Relaxed structures from a DFT study of an Al vacancy near the interface of SiO2 on the polar faces of Al0.25Ga0.75N

They can include metastable forms and reference structures, such as a clean host or a free molecule. Learned potentials proposed many of the starting structures, and made any amorphous part.

A periodic cell (Al39Ga118H12N150O146Si66, charge +4, net moment 1 μB), relaxed in HSE06:
531
Lattice="11.0371 11.4701 0 -11.9201 11.4701 0 0.8757 -0.6175 24.9292" pbc="T T T"
N -2.984 7.171 0.506
N -9.166 8.84 0.464
N 2.314 8.829 0.484
N -3.419 18.655 0.498
N -6.845 11.063 0.612
N 4.625 11.059 0.609
N -2.067 4.159 0.706
N 0.168 6.443 0.734
N -6.056 7.935 0.703
N 5.429 7.932 0.721
N -2.509 15.627 0.7
N 2.858 17.187 0.725
N -0.27 17.915 0.716
N 3.306 5.718 0.762
N -5.675 16.366 0.779
N 5.8 16.366 0.756
N 1.044 3.398 0.874
N -0.72 9.557 0.868
N -3.686 10.316 0.875
N 7.791 10.32 0.873
N -10.025 11.891 0.899
N 1.442 11.881 0.891
N -1.548 12.601 0.944
N -4.691 13.377 0.895
N 6.792 13.382 0.878
N 0.596 14.862 0.857
N -1.151 21.032 0.855
N -1.092 1.14 0.951
N -7.778 14.168 0.976
N 3.694 14.165 0.954
Ga -1.184 7.707 1.237
Ga -7.378 9.303 1.224
Ga 4.103 9.298 1.227
Ga -3.881 16.878 1.242
Ga -1.613 19.183 1.224
Ga -3.448 5.404 1.252
Ga 1.925 7.03 1.282
Ga -4.257 8.508 1.311
Ga 7.227 8.51 1.313
Al -10.412 10.068 1.278
Al 1.057 10.06 1.279
Ga 6.357 11.562 1.331
Ga -8.16 12.32 1.323
Ga 3.306 12.322 1.299
Ga -0.757 16.17 1.338
Ga 1.49 18.506 1.262
Ga -2.455 2.396 1.409
Ga 2.796 3.969 1.442
Ga -0.317 4.697 1.352
Al 5.029 6.175 1.402
Al -1.985 10.854 1.448
Al 9.506 10.858 1.425
Ga -5.117 11.553 1.358
Ga -2.901 13.863 1.413
Ga 2.35 15.446 1.418
Al 4.58 17.645 1.374
Al 0.606 1.661 1.471
Al 0.151 13.126 1.456
Ga -6.006 14.639 1.518
Ga 5.469 14.644 1.493
N -1.194 7.721 3.229
N -7.36 9.233 3.233
N 1.11 9.981 3.219
N -3.876 16.917 3.249
N -1.629 19.192 3.213
N 0.676 21.458 3.207
N 0.644 1.657 3.341
N -0.295 4.695 3.308
N -3.432 5.455 3.253
N 5.015 6.223 3.331
N 1.976 7.013 3.292
N -4.308 8.485 3.268
N 7.167 8.481 3.291
N 4.121 9.222 3.288
N -2.023 10.796 3.328
N 9.469 10.799 3.306
N -5.136 11.56 3.319
N 6.346 11.567 3.293
N -8.179 12.335 3.31
N 3.29 12.334 3.286
N 0.189 13.118 3.327
N -0.743 16.162 3.292
N 4.572 17.694 3.28
N 1.541 18.488 3.258
N 2.817 3.996 3.385
N -2.938 13.876 3.367
N 8.546 13.883 3.363
N -6.009 14.673 3.439
N 5.473 14.683 3.409
N 2.37 15.473 3.36
Ga -1.117 20.971 3.843
Ga -1.135 1.129 3.909
Ga -2.075 4.221 3.92
Al 3.257 5.74 3.908
Ga 0.163 6.483 3.881
Ga -2.955 7.228 3.893
Al -6.046 7.991 3.856
Al 5.441 7.984 3.888
Al 2.378 8.757 3.882
Ga -0.694 9.498 3.857
Ga -3.811 10.274 3.909
Ga 7.684 10.292 3.866
Ga -6.896 11.023 3.916
Ga 4.589 11.048 3.885
Ga -9.955 11.801 3.868
Ga 1.514 11.806 3.851
Ga -1.587 12.595 3.927
Ga 6.774 13.355 3.938
Ga 3.686 14.138 3.926
Ga 0.597 14.91 3.935
Ga -2.516 15.68 3.918
Al -5.58 16.434 3.917
Al 5.885 16.453 3.903
Al 2.83 17.225 3.895
Ga -0.258 17.951 3.858
Ga -3.378 18.681 3.868
Al 1.957 20.231 3.873
Ga 1.041 3.446 3.961
Ga -4.702 13.341 3.968
Ga -7.795 14.128 3.969
N 3.216 5.738 5.83
N -6.05 8.028 5.775
N -0.701 9.509 5.826
N 7.659 10.33 5.835
N -9.967 11.817 5.826
N 1.506 11.817 5.813
N -5.577 16.421 5.831
N 5.895 16.449 5.806
N 2.806 17.23 5.806
N -0.233 17.914 5.848
N -3.358 18.695 5.835
N 1.978 20.21 5.809
N -1.123 20.977 5.805
N 1.006 3.461 5.91
N -2.02 4.23 5.883
N 0.191 6.454 5.88
N -2.931 7.258 5.859
N 5.439 8.012 5.93
N 2.393 8.737 5.864
N -3.847 10.31 5.879
N -6.875 11.014 5.894
N 4.619 11.042 5.868
N -1.587 12.581 5.876
N 9.903 12.589 5.859
N -4.721 13.31 5.915
N 6.754 13.318 5.878
N -7.809 14.134 5.936
N 3.682 14.133 5.875
N 0.562 14.912 5.876
N -2.473 15.688 5.879
Al 4.13 9.32 6.341
Ga 4.983 6.14 6.445
Al 1.918 6.953 6.416
Ga 7.303 8.541 6.404
Al -7.321 9.255 6.433
Ga 1.026 10.074 6.422
Ga -2.047 10.781 6.439
Ga 9.469 10.787 6.411
Al 6.361 11.57 6.438
Ga 3.257 12.341 6.448
Ga -2.928 13.868 6.438
Ga 8.543 13.873 6.388
Ga 2.347 15.439 6.43
Al -0.725 16.164 6.437
Al 1.506 18.454 6.404
Ga -1.576 19.203 6.432
Ga 0.64 21.504 6.427
Ga 0.642 1.633 6.45
Ga 2.772 3.954 6.517
Al -0.287 4.707 6.476
Ga -3.397 5.479 6.485
Ga -1.161 7.744 6.486
Ga -4.295 8.507 6.476
Al -5.148 11.555 6.468
Ga -8.213 12.308 6.483
Ga 0.19 13.099 6.464
Ga -6.013 14.634 6.503
Ga 5.466 14.667 6.458
Ga -3.825 16.927 6.517
Ga 4.581 17.721 6.477
N 4.174 9.279 8.319
N 6.377 11.56 8.344
N 8.525 13.853 8.302
N -0.735 16.129 8.332
N 1.508 18.432 8.319
N 0.679 1.603 8.411
N -0.282 4.692 8.39
N -3.441 5.466 8.448
N 1.948 6.969 8.38
Al 5.476 7.986 8.402
N 7.214 8.506 8.418
N -7.28 9.229 8.354
N -10.383 10.098 8.402
N -2.022 10.757 8.388
N 9.475 10.762 8.363
N -5.153 11.578 8.37
N 3.237 12.365 8.407
N 0.242 13.03 8.423
N -2.934 13.857 8.365
N 5.44 14.699 8.428
N 2.373 15.393 8.371
N -1.625 19.224 8.392
N 2.798 3.962 8.499
N -6.402 6.242 8.484
N 5.021 6.218 8.528
N -1.158 7.775 8.457
N -4.331 8.475 8.45
N 1.09 10.103 8.457
N -8.245 12.359 8.459
N -6.055 14.696 8.479
N -3.901 16.919 8.496
Ga 2.382 8.772 8.587
Ga -2.094 4.154 8.911
Ga 4.6 11.098 8.93
Ga -1.591 12.574 8.92
Ga 9.88 12.601 8.851
Al 3.684 14.16 8.911
Ga -0.294 17.92 8.903
Ga 1.965 20.232 8.892
Ga 0.152 6.481 9.045
Ga -3.822 10.275 8.959
Ga 7.714 10.3 9.003
Ga -6.904 11.032 9.001
Al -9.966 11.837 9.035
Ga -4.691 13.364 9.005
Ga 6.776 13.377 8.978
Al -7.807 14.146 8.959
Ga 0.605 14.858 9.007
Ga -2.498 15.629 9.005
Ga 2.857 17.149 9.001
Ga -1.096 20.987 9.018
Ga 1.008 3.393 9.082
Ga -2.949 7.253 9.079
Al -6.043 8 9.128
Ga -0.678 9.55 9.113
Al 1.553 11.84 9.098
Al 5.891 16.426 9.107
Ga -3.373 18.7 9.088
Ga 3.228 5.728 9.199
Al -5.61 16.412 9.157
N 9.853 12.661 10.729
N 3.655 14.238 10.743
N -2.168 4.035 10.814
N 4.692 11.333 10.849
N -1.595 12.578 10.824
N -7.841 14.157 10.813
N -0.233 17.929 10.836
N 1.953 20.149 10.833
N -3.811 10.265 10.882
N 6.805 13.365 10.939
N -2.49 15.565 10.924
N 0.155 6.461 10.965
N -2.932 7.248 11.045
N 7.843 10.315 10.973
N -6.939 11.001 11.005
N -9.968 11.861 11.026
N -4.62 13.34 10.963
N 0.553 14.783 10.965
N 2.799 17.184 10.991
N -3.324 18.679 11.045
N -1.017 21.007 11.013
N 0.887 3.304 11.124
N -6.125 8.063 11.127
N -0.645 9.614 11.099
N 1.594 11.875 11.059
N 5.916 16.407 11.117
Al 1.486 18.413 11.129
N -5.629 16.352 11.162
N 3.119 5.713 11.259
Ga -2.095 10.828 11.42
Ga 9.663 10.92 11.419
Ga -0.511 4.653 11.478
N 4.137 8.772 11.539
Ga -5.122 11.548 11.519
Ga -8.138 12.398 11.457
Al 0.11 13.034 11.494
Al -2.853 13.811 11.53
Al 8.548 13.792 11.483
Ga 5.387 14.555 11.536
Ga -0.714 16.131 11.504
Al 0.459 1.47 11.563
Ga -3.262 5.423 11.552
Al -7.514 9.31 11.644
Ga -10.251 10.02 11.591
Ga 6.465 11.589 11.584
Ga 3.37 12.549 11.559
Ga -6.056 14.429 11.586
Ga 2.315 15.381 11.628
Ga 2.695 3.708 11.721
N 5.158 8.44 11.719
Ga -4.278 8.529 11.665
Ga -3.739 16.846 11.691
Ga -1.44 19.166 11.708
Ga -1.163 7.782 11.771
Ga 4.545 17.683 11.798
Ga 7.803 8.658 11.902
Ga 4.838 5.651 12.124
Al 1.567 6.34 12.117
Ga 0.784 10.457 12.159
O -1.634 5.34 12.914
O -0.211 0.428 12.956
O -0.16 12.053 13.046
O 4.584 13.425 12.979
O -8.812 9.77 13.084
O -6.752 13.454 13.059
H 2.339 15.237 13.147
O 1.795 9.393 13.239
O -2.389 13.516 13.177
O 8.789 13.497 13.178
O -0.531 16.598 13.232
H -1.42 19.344 13.238
H 2.844 3.659 13.251
H -0.969 7.999 13.278
O 6.381 11.261 13.315
O -4.929 11.374 13.279
O -3.968 8.863 13.431
O -3.21 16.724 13.389
O 0.817 5.844 13.574
O 7.559 8.886 13.629
O 4.556 17.497 13.617
O 5.064 6.06 13.822
O -2.395 10.949 13.787
Si -1.557 12.382 13.94
Si -3.984 10.343 14.049
Si 9.64 12.42 14.025
Si -0.664 5.568 14.218
Si -1.812 16.659 14.192
Si 7.293 10.361 14.274
O 8.761 11.101 14.397
O 3.296 7.733 14.613
Si 4.734 13.762 14.589
O 5.965 14.863 14.61
O 2.905 19.227 14.56
Si 2.627 9.216 14.652
Si -8.465 9.322 14.676
O 3.819 10.316 14.711
Si -6.557 13.746 14.663
O -5.389 14.885 14.752
O -7.119 10.154 14.9
Si 3.705 17.861 14.942
O -0.724 4.188 15.017
Si 4.143 6.436 15.126
O 3.297 14.288 15.077
O -1.232 6.719 15.181
O -7.997 14.245 15.175
O -1.771 15.373 15.161
O 2.528 16.771 15.22
O -1.746 17.953 15.181
O -0.664 1.576 15.299
O 3.065 5.245 15.36
O -1.111 12.852 15.402
O -3.613 5.607 15.545
O 5.078 12.495 15.507
O 6.381 10.218 15.601
O -4.58 10.385 15.553
O -6.16 12.5 15.583
O 0.729 14.739 15.614
O 1.417 3.088 15.78
O -9.566 9.551 15.821
Si 4.914 10.907 15.778
Si 2.243 15.282 15.792
Si -0.179 2.986 15.937
Si 2.886 3.733 15.935
O 1.713 9.343 15.95
Si -6.087 10.921 15.882
Si 6.746 15.594 15.853
O -4.104 17.055 15.888
Si -0.811 14.375 15.961
Si -4.738 15.56 16.087
Si -2.508 6.677 16.179
O -6.43 6.595 16.306
Si -2.905 18.11 16.284
O 8.68 8.228 16.433
O 7.852 14.585 16.443
O 5.031 6.682 16.476
O -2.904 8.234 16.484
O -0.964 21.101 16.569
O -0.679 9.656 16.727
O -3.766 14.481 16.787
O 5.59 15.775 16.965
O -5.989 15.795 17.09
Si 9.497 9.378 17.241
Si 0.537 20.874 17.16
Si 0.819 9.334 17.287
O 4.378 10.605 17.262
O -0.809 3.074 17.43
Si -2.134 9.365 17.385
O -6.584 10.6 17.37
O 8.582 10.703 17.396
O 2.521 15.273 17.355
O 3.158 3.769 17.491
O -1.26 14.447 17.518
O -2.032 6.094 17.604
Si 5.168 17.207 17.6
Si 5.624 5.777 17.74
O -3.005 10.703 17.663
O -2.397 17.646 17.744
Si -2.387 2.954 17.862
O 0.664 19.429 17.917
O 0.915 7.888 18.034
Si -2.796 14.401 18.091
O -10.097 10.57 18.228
O 1.332 10.498 18.302
O -4.527 6.249 18.389
O 6.987 6.244 18.513
O 8.333 13.016 18.549
Si 7.927 11.466 18.688
Si 2.676 16.064 18.737
O 4.001 17.004 18.681
O 4.469 5.606 18.847
Si -3.033 5.711 18.824
Si 4.768 11.001 18.793
O 6.346 11.29 18.776
O -2.057 20.419 18.759
O -2.906 4.093 18.9
Si 3.185 4.612 18.85
O -1.749 8.858 18.873
Si -6.587 11.081 18.921
O -2.986 13.027 18.891
Si -3.417 17.227 18.933
O 1.864 5.532 18.97
Si -3.502 11.51 19.005
O 1.405 17.037 18.967
O -7.493 12.418 19.095
O 4.008 12.389 19.143
O -3.232 15.62 19.077
O -5.077 11.512 19.213
Si 1.355 7.02 19.346
Si 0.97 18.564 19.282
O 4.378 9.749 19.764
O -7.08 9.813 19.814
Si -10.306 11.096 19.767
Si 1.161 11.059 19.826
O 2.865 14.877 19.797
O 3.325 3.441 19.931
O 2.068 1.156 20.022
O 2.59 7.789 20.039
O 8.541 10.81 20.041
O 1.6 12.603 20.018
O 2.23 19.268 20
Si 9.86 9.888 20.086
O 11.098 10.916 20.143
Si -8.38 13.323 20.125
Si 3.073 13.309 20.108
O -2.54 6.376 20.2
Si -1.62 9.783 20.212
O -0.371 10.799 20.234
O -2.9 10.746 20.301
O -2.963 17.954 20.286
O -0.314 18.455 20.289
O 0.104 6.796 20.36
Si -8.238 9.126 20.72
Si 3.235 9.101 20.725
O -9.447 10.198 20.797
O 2.081 10.224 20.854
Si -1.726 18.66 21.05
Si -1.33 7.043 21.051
O -1.991 20.25 21.248
O -1.514 8.631 21.316
O -7.586 13.33 21.525
O 3.836 13.363 21.53
O -6.098 11.228 22.114
O 5.367 11.243 22.076
O -7.847 8.7 22.244
O 3.643 8.668 22.245
O -1.442 6.407 22.56
Si -6.66 12.63 22.618
Si 4.785 12.638 22.593
O -1.802 18.003 22.565
O -5.327 8.64 23.179
O 6.134 8.645 23.203
O 4.926 15.704 23.218
O 5.374 4.222 23.254
O 0.005 4.286 23.31
O 1.586 7.295 23.278
O -0.446 15.776 23.298
O 1.135 18.789 23.266
O -1.263 1.918 23.409
O -2.696 4.094 23.416
O 2.774 4.685 23.396
O -4.096 6.251 23.422
O 7.404 6.267 23.419
O -5.481 13.427 23.4
O -1.705 13.397 23.401
O 5.962 13.429 23.385
O -3.129 15.596 23.418
O 2.321 16.169 23.356
O 1.571 0.883 23.54
Ga -5.442 10.375 23.543
Ga 6.023 10.39 23.513
O 1.113 12.329 23.53
O 4.673 6.625 23.587
O -2.745 8.32 23.608
O 8.715 8.343 23.593
Si 2.726 8.364 23.566
O -3.7 10.907 23.621
O 7.766 10.916 23.614
O 4.218 18.106 23.564
Si 2.277 19.856 23.563
Ga 1.212 5.559 23.699
Si -2.541 6.732 23.696
O 2.019 9.837 23.73
O -9.461 9.865 23.724
O -1.132 10.335 23.65
O 10.346 10.35 23.672
Ga -4.89 15.196 23.738
Ga 6.574 15.197 23.723
Ga 0.766 17.049 23.68
Si -2.957 18.231 23.679
Si -1.262 3.463 23.814
O -7.765 12.111 23.768
O 3.7 12.085 23.751
Si -1.7 14.941 23.808
Si 3.768 16.56 23.848
Ga -0.176 0.596 23.889
Si 4.22 5.082 23.881
Si -5.337 7.241 23.854
Si 6.155 7.24 23.864
Ga -0.639 12.056 23.882
Si -2.603 9.846 24.033
Si 8.87 9.862 24.029
Si -9.182 11.417 24.067
Si 2.282 11.397 24.057
H 1.95 2.763 24.78
H 0.1 9.043 24.777
H -3.856 12.731 24.8
H 7.64 12.74 24.782
H 1.499 14.226 24.762
H -0.323 20.513 24.764
H -6.803 13.588 24.892
H 4.676 13.586 24.87
